First-principles data

According to DFT (r2SCAN), Rb$_6$Li$_2$Ag$_4$Bi$_3$Sb (Cm, monoclinic) (remark: doubtful: the cell and its end members may not have kept one structure) has an E$_{mix}$ (ref. Rb$_3$LiAg$_2$Bi$_2$ and Rb$_3$LiAg$_2$Sb$_2$, both Pm) of -0.262 meV/atom. According to hybrid DFT (HSE06), Rb$_6$Li$_2$Ag$_4$BiSb$_3$ (Cm, monoclinic) (remark: doubtful: the cell and its end members may not have kept one structure) has an E$_{mix}$ (ref. Rb$_3$LiAg$_2$Bi$_2$ and Rb$_3$LiAg$_2$Sb$_2$, both Pm) of 0.282 meV/atom.